Computed values

Li2SrSe2 (P-3m1) was studied in DFT (PBEsol), where its formation energy per atom equals -1.58 eV atom⁻¹.
Within r2SCAN meta-GGA, SrHg2Sn2 (I4/mmm) is found to have a formation energy per atom of -0.33 eV atom⁻¹.
TaW5 (Cmmm) was studied in PET-OMat-S (machine-learned potential), where its formation energy per atom equals -0.07 eV atom⁻¹.
Al4NPAs2 (Pm) was studied in HSE06 hybrid DFT (remark: doubtful: it includes the strain energy of another functional's geometry), where its formation energy per atom equals -0.65 eV atom⁻¹.
Within PET-OMat-S (machine-learned potential), Ba2GeS4 (P21/m) is found to have a formation energy per atom of -1.47 eV atom⁻¹.
Within DFT (PBEsol), ScIrSn (F-43m) is found to have a formation energy per atom of -0.70 eV atom⁻¹.
Within DFT (PBEsol), LaScP2 (P4/mmm) is found to have a formation energy per atom of -1.37 eV atom⁻¹.
Within r2SCAN meta-GGA, ZnHfO3 (R3c) is found to have a formation energy per atom of -2.86 eV atom⁻¹.
YLu3Co4 (Cm) was studied in SevenNet-l3i5 (machine-learned potential) (remark: doubtful: it relaxed to a cell whose proportions differ from the given one's by over 8%), where its formation energy per atom equals -0.31 eV atom⁻¹.
Within DFT (PBEsol), MgSiSb2 (Cm) is found to have a formation energy per atom of 0.03 eV atom⁻¹.
Within PET-MAD-S 1.6 (machine-learned potential), WVRu6 (P-6m2) is found to have a formation energy per atom of -0.13 eV atom⁻¹.
Y6InBiC2 (Fm-3m) was studied in DFT-LDA, where its formation energy per atom equals -0.67 eV atom⁻¹.
Within SCAN, Mg2ZnTe3 (P-3m1) (remark: doubtful: it includes the strain energy of another functional's geometry) is found to have a formation energy per atom of -0.62 eV atom⁻¹.
WPt2S6 (C2/m) was studied in r²SCAN+rVV10, where its formation energy per atom equals -0.44 eV atom⁻¹.
ZnCd2Al2Se6 (P1) was studied in DFT (PBEsol), where its formation energy per atom equals -0.68 eV atom⁻¹.
Zr2CO (R3m) was studied in DFT-LDA, where its formation energy per atom equals -2.00 eV atom⁻¹.
Ag2InSnSb2 (R3m) was studied in RPA@r²SCAN (remark: doubtful: it includes the strain energy of another functional's geometry), where its formation energy per atom equals 0.12 eV atom⁻¹.
Within HSE06 hybrid DFT, BeHg3TeS3 (R3m) is found to have a formation energy per atom of -0.38 eV atom⁻¹.
Within MACE-MPA-0 (machine-learned potential), Ti2TaW2N5 (P3m1) is found to have a formation energy per atom of -0.92 eV atom⁻¹.
Au4CuGaAs (P4/mmm) was studied in r²SCAN-L, where its formation energy per atom equals 0.06 eV atom⁻¹.
Nb2W3C2N3 (P3m1) was studied in SOGGA11, where its formation energy per atom equals -0.63 eV atom⁻¹.
YTl2BiS4 (P2/m) was studied in DFT (PBEsol), where its formation energy per atom equals -0.98 eV atom⁻¹.
ScNbO4 (C2/m) was studied in r2SCAN meta-GGA, where its formation energy per atom equals -3.39 eV atom⁻¹.
Zr2TiNi (P4/mmm) was studied in SOGGA, where its formation energy per atom equals -0.18 eV atom⁻¹.
Within r²SCAN+SOC, Fr2SnCl4 (I4/mmm) is found to have a formation energy per atom of -1.77 eV atom⁻¹.
Within DFT-LDA, PtCuS2 (Pmna) (remark: doubtful: it includes the strain energy of another functional's geometry) is found to have a formation energy per atom of -0.38 eV atom⁻¹.
Within r2SCAN meta-GGA, CdZn3SiO6 (R3m) is found to have a formation energy per atom of -1.54 eV atom⁻¹.
Zr5NbN6 (P-6m2) was studied in DFT (PBEsol), where its formation energy per atom equals -1.78 eV atom⁻¹.
ZnInGa3 (Cm) was studied in optB88-vdW (remark: doubtful: it includes the strain energy of another functional's geometry), where its formation energy per atom equals 0.04 eV atom⁻¹.
ZrTiC (C2/m) was studied in DFT (PBEsol), where its formation energy per atom equals -0.68 eV atom⁻¹.
Ti3TaMoAl (I4/mmm) was studied in PET-MAD-S 1.6 (machine-learned potential), where its formation energy per atom equals -0.15 eV atom⁻¹.
Within r²SCAN+D3(BJ)-ATM, ordered HgS0.2Se0.2Te0.6 (R3m) is found to have a formation energy per atom of -0.18 eV atom⁻¹.